DFT results

Compound; System; Theory; Remark; PL band width W(0 K) for hole capture by the -3 state [eV]
4H-SiC; magnesium–fluorine defect pair (Mg_Si–F_i), at the h site of Si, total magnetic moment 1 μ_B for q = -2 and 0 μ_B for q = -3; DD-r²SCAN; "one charge is never the lowest (negative U); the pair isn't bound at some charges; such values missed their lab check"; 0.42